DFT results

* tantalum tungsten germanide (TaW2Ge) [P4_2/mmc, #131]: DFT-r2SCAN ΔE_f -0.02 eV atom⁻¹